DFT results

ferroelectric o-phase (Pca21) Hf₀.₅Zr₀.₅O₂ (001) layer between two grounded Ti-terminated TiN (111) contacts, 8 cation planes thick, ordered alloy, rock-salt TiN strained to fit the film, abrupt single-domain model, polarization counted from cubic fluorite, polarized from bottom to top, with one added H atom between cation planes 4 and 5 from the bottom, one per 79 Å², neutral cell, planes counted from the interface that the polarization points away from / r2SCAN+rVV10 (remark: not checked against measurements; the film became distorted at an interface) / average cation charge from Bader analysis in cation layer 1: 2.16 e / average cation charge from Bader analysis in cation layer 2: 2.67 e / average cation charge from Bader analysis in cation layer 3: 2.67 e / average cation charge from Bader analysis in cation layer 4: 2.67 e / average cation charge from Bader analysis in cation layer 5: 2.66 e / average cation charge from Bader analysis in cation layer 6: 2.61 e